crystal; system; functional; remark; O 1s binding energy shift in the initial-state approximation, relative to the O mean in the pristine film [eV]; O 1s BE shift (initial state only, same atom, defective minus pristine) [eV]
a-InGaZnO4 (low density, 5.24 g/cc); "O atom (bonded to 2 In and 1 Zn; 3.89 Å from the defect) at an O vacancy holding two H (charge +2; as one H on metal and a hydroxyl; the missing O was bonded to 2 Ga and 1 Zn; nearest metals Ga at 1.8 Å, Zn at 2.0 Å, Ga at 2.7 Å, Zn at 3.1 Å and Zn at 3.6 Å)"; r²SCAN; "not checked against measurements; a learned potential made the glass; without the cell's charged background, about 0.2 eV higher per unit of positive charge; with the core hole its sign may differ"; -0.73; 0.31